First-principles data

With DFT (r2SCAN), we obtain for Y8CAs3S3 in R-3m a computed band gap of 0.00 eV.
With DFT (r2SCAN), we obtain for Zr4ZnO2 in Cmcm a quadrupole coupling size (O) of 1.25 MHz and a highest NQR line (O) of 0.354 MHz.
Calculations on In2AsSe in R-3m with DFT (r2SCAN) yield a quadrupole coupling size (As) of 7.30 MHz, a highest NQR line (As) of 3.65 MHz, a field gradient Vzz (Se) of -0.93 ×10²¹ V/m² and a field gradient's asymmetry (Se) of 0.00.
With r²SCAN+rVV10 shifted to the HSE06 gap, we obtain for Cs4RbBr5 in Immm an onset of direct absorption at 1 per μm of 5.56 eV, a computed onset above band gap of 0.02 eV, an onset of direct absorption at 10 per μm of 6.17 eV, a direct absorption at 589 nm of 0.00 per μm and an efficiency of an ideal solar cell 0.5 μm thick by direct absorption of 0.0 %.
Calculations on Hf3Zn2Al in P4/mmm with DFT (r2SCAN) yield a mean Bader charge (Hf) of 0.88 e, a mean Bader charge (Zn) of -0.98 e and a mean Bader charge (Al) of -0.67 e.
With r²SCAN+rVV10, we obtain for KAuI2Br2 in P21/c a mean Bader charge (K) of 0.87 e, a mean Bader charge (Au) of 0.31 e, a mean Bader charge (I) of -0.20 e and a mean Bader charge (Br) of -0.39 e.
With r²SCAN+rVV10, we obtain for Y6IrAs2 in P-62m a nearest neighbours (Y–Ir) of 2.85 Å and a nearest neighbours (Y–As) of 3.03 Å.
With DFT (r2SCAN), we obtain for the 193Ir Mössbauer effect in TiVIr6 in P4/mmm a mean isomer shift against Ir metal of 0.72 mm/s.